DFT results

Q: What does MEAM (force field) give for V5Ni [Cmmm]?
A: The lowest optical phonon at the zone centre (negative if imaginary) is 121.3 cm⁻¹.

Task: estimate the GGA-PBEsol result for Al2Ca3Te6 [No. 146] ((0001) plane strained biaxially by -2%).
Answer: lowest optical phonon at the zone centre (negative if imaginary) 31.25 cm⁻¹

Task: estimate the GGA-PBEsol result for FeLa2LiO6 [No. 148] (remark: not the ground state).
Answer: lowest optical phonon at the zone centre (negative if imaginary) 56.01 cm⁻¹

Task: estimate the PBEsol+D3 result for CaS3 [No. 41] (at the lattice parameters of SrS3).
Answer: lowest optical phonon at the zone centre (negative if imaginary) -48.11 cm⁻¹

Task: estimate the GGA-PBEsol result for VMoSi2C4 [P3m1] (at 4 GPa).
Answer: lowest optical phonon at the zone centre (negative if imaginary) 77.94 cm⁻¹

Task: estimate the GGA-PBEsol result for SnPb3O6 [No. 148].
Answer: lowest optical phonon at the zone centre (negative if imaginary) 69.35 cm⁻¹

Q: What does r²SCAN give for ordered In0.25Al0.75P0.5Sb0.5 [No. 115] (at the lattice parameters of InGa3P2Sb2)?
A: The lowest optical phonon at the zone centre (negative if imaginary) is 60.96 cm⁻¹.

Q: What does r²SCAN give for CdCaSrAsSb [No. 36]?
A: The lowest optical phonon at the zone centre (negative if imaginary) is 50.95 cm⁻¹.

Q: What does MACE-MPA-0 (machine-learned potential) give for AuRb4HCl2 [No. 10]?
A: The lowest optical phonon at the zone centre (negative if imaginary) is 38.85 cm⁻¹.

Q: What does GGA-PBEsol give for C15 Cr2Nb [No. 227] (+1.5% equibiaxial strain in (001), other strain components zero)?
A: The lowest optical phonon at the zone centre (negative if imaginary) is 184.0 cm⁻¹.

Task: estimate the PET-OMAD-S (machine-learned potential) result for ZrTaGa [Imma].
Answer: lowest optical phonon at the zone centre (negative if imaginary) 85.21 cm⁻¹

Task: estimate the GGA-PBEsol result for Ni2PtMo [No. 139].
Answer: lowest optical phonon at the zone centre (negative if imaginary) 154.1 cm⁻¹, resistivity from phonons at 300 K (in the basal plane) 12.32 μΩ cm, resistivity from phonons at 300 K (along c) 48.67 μΩ cm, electron-phonon coupling constant λ 0.351 and electrons' mean free path at 300 K 5.532 nm

Q: What does GGA-PBEsol give for HfS [No. 109] ((001) plane strained biaxially by -2%)?
A: The lowest optical phonon at the zone centre (negative if imaginary) is 130.0 cm⁻¹.

Task: estimate the PET-OMAD-S (machine-learned potential) result for Pd2MgCa2 [No. 71].
Answer: lowest optical phonon at the zone centre (negative if imaginary) 91.18 cm⁻¹

Task: estimate the GGA-PBEsol result for BiCa2ScO6 [No. 146] (+2.25% [0001]/[11-20] shear strain).
Answer: lowest optical phonon at the zone centre (negative if imaginary) 169.2 cm⁻¹, mean electronic relative permittivity 4.941 and long-wavelength refractive index (mean over directions) 2.223

Q: What does r²SCAN give for Co2Si [No. 225] (at the lattice parameters of Ir2Si)?
A: The lowest optical phonon at the zone centre (negative if imaginary) is 123.9 cm⁻¹.